According to PBEsol, InGa2AlP2N2 (Pm) has an average distance d_avg from N to the 4 nearest atoms of 2.034 angstrom and an average distance d_avg from P to the 4 nearest atoms of 2.379 angstrom. According to PBE, InGa3Al2As5N (Cm) has an average distance d_avg from N to the 4 nearest atoms of 2.131 angstrom and an average distance d_avg from As to the 4 nearest atoms of 2.509 angstrom. According to PBE, Al6Ga2P7N (Cm) has an average distance d_avg from N to the 4 nearest atoms of 2.027 angstrom and an average distance d_avg from P to the 4 nearest atoms of 2.374 angstrom.